DFT results

amorphous InGaZnO4 (cooled at 270 K/ps), Ga atom (bonded to 5 O at 1.92 to 2.04 Å), defect-free, quenched sample 7 | r2SCAN meta-GGA (remark: such values missed their lab check; a learned potential made the glass) | ⁷¹Ga NMR quadrupolar coupling parameter C_Q: 16.1 MHz | electric-field-gradient (EFG) asymmetry η: 0.88